Simulation summary

crystal	symmetry	system	functional	local moment on the solute [μB]	change in the total moment from the defect [μB]
Co	Fm-3m	Ir on Co's site	RPBE	0.6	-1.4